formula & symmetry & system & theory & remark & result \\
\hline
SrCa$_2$Se$_3$ & P$\bar{3}$m1 & H at an interstitial site (H$_{\mathrm{i}}$) & DD-RSH-CAM & - & (1−/1+) defect level above the top of the valence band 2.08 eV; (1−/1+) defect level below the bottom of the conduction band 1.53 eV \\
SrGa$_2$Si$_2$O$_8$ & C2/c & Ga on the Si site (GaSi), crystallographic site 8f, atomic coordinates (0.14, 0.42, 0.9) & r2SCAN with HSE06 band edges & From another starting structure this defect rearranged the whole cell, so a lower form exists, its energies are upper limits, and its levels may be wrong & acceptor ionization energy (1−/0) 1.97 eV; (1−/0) defect level below the bottom of the conduction band 3.89 eV \\
MgGa$_4$O$_7$ & C2/c & Al substituting for Mg (AlMg) & r2SCAN with HSE06 band edges & - & (0/1+) defect level above the top of the valence band 4.47 eV; donor ionization energy (0/1+) 0.04 eV \\
C7H7LiO4 & P21/c & H vacancy, site 4e at 0.29 0.58 0.42 & r2SCAN+rVV10 with HSE06 band edges & - & acceptor ionization energy (1−/0) 1.74 eV; (1−/0) defect level below the bottom of the conduction band 2.53 eV \\
Mg4CdS5 & I-4m2 & Cd on S's site, site 4f at 0 0.5 0.05 & r2SCAN with HSE06 band edges & - & acceptor ionization energy (1−/0) 3.58 eV; (1−/0) defect level below the bottom of the conduction band 0.16 eV \\
B3 beryllium sulfide & - & vacancy on the S sublattice (VS) & DD-RSH-CAM & - & (1+/2+) defect level above the top of the valence band 2.58 eV; (1+/2+) defect level below the bottom of the conduction band 2.12 eV; (0/1+) defect level above the top of the valence band 2.77 eV; donor ionization energy (0/1+) 1.93 eV \\
h-BN & P63/mmc & Al on B's site next to Al on B's site & HSE06 & Al_B–Al_B(0) has rearranged away from the named sites; Al_B–Al_B(-1) has rearranged away from the named sites & acceptor ionization energy (1−/0) 4.44 eV; (1−/0) defect level below the bottom of the conduction band 1.11 eV \\
diamond (carbon) & - & Si–H complex (Si$_{\mathrm{C}}$–H$_{\mathrm{i}}$) & HSE06 & Si_C–H_i(0) is lower with its parts further apart & (0/1+) defect level above the top of the valence band 2.03 eV; donor ionization energy (0/1+) 3.28 eV; acceptor ionization energy (1−/0) 3.66 eV; (1−/0) defect level below the bottom of the conduction band 1.65 eV \\
Sr$_2$Bi$_2$O$_2$Se$_3$ & C2/m & vacancy on the Se sublattice (VSe), 4i site at (0.37, 0, 0.29) & HSE06 & further charges may be stable & (0/2+) defect level above the top of the valence band 0.92 eV; (0/2+) defect level below the bottom of the conduction band 0.77 eV \\
double perovskite Sr$_2$DyNbO$_6$ & - & vacancy on the O sublattice (VO), crystallographic site 4e, x/a = 0.18, y/b = 0.02, z/c = 0.27 & r2SCAN with HSE06 band edges & further charges may be stable; 4f levels left out & (1+/2+) defect level above the top of the valence band 3.54 eV; (1+/2+) defect level below the bottom of the conduction band 1.33 eV; (0/1+) defect level above the top of the valence band 4.37 eV; donor ionization energy (0/1+) 0.50 eV \\
MgCd2ZnTe4 & I-4 & Zn vacancy & r2SCAN+rVV10 with HSE06 band edges & further charges may be stable & (0/2+) defect level above the top of the valence band 0.10 eV; (0/2+) defect level below the bottom of the conduction band 2.04 eV; (2−/1−) defect level above the top of the valence band 0.93 eV; (2−/1−) defect level below the bottom of the conduction band 1.21 eV \\
CaY2ZrO6 & R3 & Zr vacancy & HSE06 & - & (4−/2−) defect level above the top of the valence band 2.35 eV; (4−/2−) defect level below the bottom of the conduction band 3.87 eV \\